Simulation summary

| compound | symmetry | system | method | remark | result | experiment |
|---|---|---|---|---|---|---|
| trigonal AlGa4InP6 | P3m1 | - | DFT-LDA | doubtful | electron effective mass m* 0.36 m_0 | - |
| cubic Ni7Fe | Fm-3m | - | r2SCAN+rVV10 | - | DOS within ~0.2 eV of EF 0.851 states/eV per atom; spin polarization ratio near the Fermi energy -71.87 %; maximum atom-resolved spin moment 3.151 Bohr magnetons | - |
| trigonal MoSeTe | P-3m1 | - | r2SCAN+rVV10 | - | DOS within ~0.2 eV of EF 0.400 states/eV per atom | - |
| Kr | Pm-3n | at 3 GPa | rVV10 | - | calculated lowest direct band-gap energy E_dir 6.518 eV | Kr (solid, Fm-3m) at ambient pressure: band gap = 11.61 eV |
| cubic VAu3Te4 | P-43m | on the lattice of Ag3VTe4 | HSE06 hybrid DFT | - | calculated lowest direct band-gap energy E_dir 1.254 eV | - |
| cubic IrPtMo6 | Pm-3 | - | PET-OMAD-S (machine-learned potential) | - | lowest Γ-point phonon frequency excluding acoustic modes (imaginary reported as negative) 88.00 cm^-1 | - |
| monoclinic Ga2ZnCu2Se5 | Cm | - | AM05 | doubtful: it includes the strain energy of another functional's geometry | E_f -0.4 eV/atom | - |
| rhombohedral molybdenum trifluoride (MoF3) | R-3c | - | PBE0 | not the ground state; without LO-TO splitting | top zone-centre optical mode 627 cm^-1 | - |